First-principles data

compound & symmetry & case & functional & a [angstrom] & c-axis length [angstrom] & ⟨d$_{NN}$⟩ (dopant site, 4-fold coordination) [angstrom] & per-atom volume change ΔV/V$_0$ [%] \\
\hline
ScAl$_5$N$_6$ & #146 & O$_{N}$ defect (site 4 of 4), 1/12 substitution & PBE & 5.567 & 15.32 & 2.040 & 1.513 \\